With AM05, we obtain for Ru substituting for Si in epsilon-FeSi (space group P213) (1 in 16) (remark: doubtful: it includes the strain energy of another functional's geometry) a substitution energy of 3.77 eV. Calculations on NiNb₂ (space group #12) with r²SCAN yield a lattice constant a of 4.190 Å, a lattice constant b of 3.557 Å, a lattice constant c of 6.539 Å, a density of 8.797 g/cm³, a mean distance to the nearest neighbour of 2.610 Å and a mean distance from Ni to its 12 nearest neighbours of 2.731 Å. Calculations on a neutral tin-site vacancy (VSn) (site 1 of 3) in SnInNi₂ (space group #25) (24-atom host supercell) with HSE06 yield a density of states within about 0.4 eV of the Fermi level of 0.389 states/eV per atom. With GFN1-xTB (tight binding), we obtain for Ta substituting for Nb (8-fold site) in Nb5Se2 (space group I4/mmm) (1 in 25) (remark: doubtful: it relaxed to a cell whose proportions differ from the given one's by over 8%) a density of states within about 0.4 eV of the Fermi level of 1.673 states/eV per atom.